Calculated properties

* amorphous InGaZnO4 cooled from the melt at 270 K/ps, O atom (bonded to 2 In, 1 Ga and 1 Zn; 3.12 Å from the defect) at interstitial H (charge -1; as a hydroxyl; nearest metals Zn at 2.3 Å, In at 2.5 Å, In at 2.6 Å, In at 2.7 Å and In at 2.9 Å): r²SCAN (remark: such values missed their lab check; a learned potential made the glass; metals trap two of the electrons, and in HSE06 such forms are almost never as stable as charge +1) ¹⁷O NMR quadrupolar coupling parameter C_Q 2.30 MHz, EFG asymmetry parameter η 0.50